DFT-r2SCAN gives Cl substituting for O (site 3 of 4) in LiSb3O8 in P21/c (3.12% Cl) an a-axis length of 5.668 Å, a unit cell dimension b of 4.788 Å, a unit-cell parameter c of 10.44 Å, a mean distance between the dopant and its 3 nearest neighbours of 2.340 Å and a relative change in mean atomic volume of 3.597 %. DFT-r2SCAN predicts that Ni$_{5}$SnAs$_{2}$ in Immm, #71 has an a-axis length of 3.696 Å, a unit cell dimension b of 5.200 Å, a unit-cell parameter c of 11.18 Å, a crystal density of 8.691 g/cm^3, an average nearest-neighbor distance of 2.357 Å and a minimum interatomic distance of 2.321 Å. DFT-HSE06 predicts that a N substitutional on O (N$_\text{O}$) (3-fold site) in glaserite-type K$_{3}$NaMo$_{2}$O$_{8}$ in P-3m1, #164 (1 in 24) has an a-axis length of 6.091 Å, a unit-cell parameter c of 7.715 Å, an average distance from the impurity site to its closest neighbour of 1.843 Å and a relative change in mean atomic volume of 1.298 %. DFT-r2SCAN gives Ag substituting for Rh in Y4RhAl in F-43m (1 in 4) an a-axis length of 13.59 Å, a mean distance between the dopant and its 6 nearest neighbours of 2.943 Å and a relative change in mean atomic volume of 1.569 %. DFT-r2SCAN predicts that a Nb substitutional on Mo (Nb$_\text{Mo}$) (site 3 of 5) in TaWMo$_{14}$ in P4/mmm, #123 (1 in 28) has an a-axis length of 6.328 Å, a unit-cell parameter c of 6.328 Å, a mean distance between the dopant and its 8 nearest neighbours of 2.755 Å and a relative change in mean atomic volume of 0.382 %. DFT-r2SCAN predicts that Pd$_{3}$Au$_{3}$Ga$_{2}$ in P-62m, #189 has an a-axis length of 7.042 Å, a unit-cell parameter c of 2.946 Å, a crystal density of 13.77 g/cm^3, an average nearest-neighbor distance of 2.661 Å and a minimum interatomic distance of 2.604 Å. DFT-PBEsol predicts that a Ge substitutional on Al (Ge$_\text{Al}$) (site 4 of 6) in RhCo$_{2}$Ni$_{3}$Al$_{6}$ in P4mm, #99 (1 in 24) has an a-axis length of 2.862 Å, a unit-cell parameter c of 17.35 Å, a mean distance between the dopant and its 8 nearest neighbours of 2.465 Å and a relative change in mean atomic volume of 0.083 %. DFT-HSE06 gives Ga$_{2}$Al$_{2}$BAs$_{5}$ in R3m, #160 an a-axis length of 3.900 Å, a unit-cell parameter c of 48.04 Å, a crystal density of 4.558 g/cm^3, an average nearest-neighbor distance of 2.337 Å and a minimum interatomic distance of 2.063 Å. DFT-r2SCAN gives Cs$_{2}$Ni$_{3}$S$_{4}$ in P6$_{3}$/mmc, #194 an a-axis length of 5.847 Å and a unit-cell parameter c of 15.25 Å. DFT-r2SCAN predicts that Ca substituting for Nb in NbRu2Al in Fm-3m (1 in 8) has an a-axis length of 6.174 Å, a mean distance between the dopant and its 8 nearest neighbours of 2.759 Å and a relative change in mean atomic volume of 0.966 %. DFT-r2SCAN gives a Mo substitutional on Zr (Mo$_\text{Zr}$) (site 2 of 2) in Hf$_{4}$Zr$_{3}$N$_{8}$ in C2/m, #12 (1 in 6) an a-axis length of 8.999 Å, a unit cell dimension b of 9.025 Å, a unit-cell parameter c of 6.365 Å, a mean distance between the dopant and its 6 nearest neighbours of 2.255 Å and a relative change in mean atomic volume of -1.375 %. DFT-r2SCAN predicts that a Nb substitutional on Ti (Nb$_\text{Ti}$) in Zr$_{2}$TiGa$_{2}$ in C2/m, #12 (1 in 7) has an a-axis length of 6.986 Å, a unit cell dimension b of 8.377 Å, a unit-cell parameter c of 3.917 Å, a mean distance between the dopant and its 4 nearest neighbours of 2.599 Å and a relative change in mean atomic volume of 0.081 %. DFT-r2SCAN gives TiIr$_{3}$O$_{8}$ in R-3, #148 an a-axis length of 6.925 Å and a unit-cell parameter c of 8.465 Å. DFT-PBEsol gives Ag substituting for Si (site 1 of 3) in Fe11Si5 in Pm-3m (1 in 10) an a-axis length of 5.547 Å, a mean distance between the dopant and its 8 nearest neighbours of 2.467 Å and a relative change in mean atomic volume of 2.492 %. DFT-r2SCAN predicts that FeW$_{3}$ in Fm-3m, #225 has an a-axis length of 6.217 Å. DFT-PBEsol predicts that a Ga substitutional on Si (Ga$_\text{Si}$) in Cu$_{2}$FeSiSe$_{4}$ in Fmm2, #42 (1 in 4) has an a-axis length of 7.728 Å, a unit cell dimension b of 7.758 Å, a unit-cell parameter c of 10.93 Å, a mean distance between the dopant and its 4 nearest neighbours of 2.419 Å and a relative change in mean atomic volume of 0.637 %. DFT-PBEsol predicts that Na$_{3}$LaAs$_{2}$ in C2/m, #12 has an a-axis length of 8.155 Å, a unit cell dimension b of 4.710 Å, a unit-cell parameter c of 7.361 Å, a crystal density of 4.202 g/cm^3, an average nearest-neighbor distance of 2.919 Å and a La–neighbour distance averaged over the 6 closest atoms of 3.174 Å. DFT-r2SCAN gives Pt$_{2}$NiAgAl$_{6}$ in P3m1, #156 an a-axis length of 4.196 Å, a unit-cell parameter c of 10.29 Å, a crystal density of 7.603 g/cm^3, an average nearest-neighbor distance of 2.501 Å and a minimum interatomic distance of 2.451 Å. DFT-PBEsol gives Ti2ZrCo3 in P4/mmm an a-axis length of 2.914 Å, a unit-cell parameter c of 9.530 Å, a crystal density of 7.465 g/cm^3, an average nearest-neighbor distance of 2.525 Å and a Co–neighbour distance averaged over the 4 closest atoms of 2.478 Å. DFT-r2SCAN predicts that an Y substitutional on Ba (Y$_\text{Ba}$) (10-fold site) in BaBS$_{3}$ in P1, #1 (1 in 6) has an a-axis length of 4.330 Å, a unit cell dimension b of 6.729 Å, a unit-cell parameter c of 9.201 Å, a mean distance between the dopant and its 10 nearest neighbours of 2.970 Å and a relative change in mean atomic volume of -5.090 %. DFT-r2SCAN gives CsCl-type RhIn in Pm-3m, #221 an a-axis length of 3.204 Å. Experimentally, it has a = 3.2 Å (CsCl type (B2)). DFT-r2SCAN gives Mg8In in I4/mmm an a-axis length of 9.500 Å and a unit-cell parameter c of 4.490 Å. DFT-r2SCAN predicts that MnGa$_{12}$ in Im-3, #204 has an a-axis length of 7.619 Å. DFT-r2SCAN predicts that Cu substituting for Ir in VIr3 in Pm-3m (1 in 24) has an a-axis length of 3.804 Å, a mean distance between the dopant and its 12 nearest neighbours of 2.691 Å and a relative change in mean atomic volume of -0.421 %.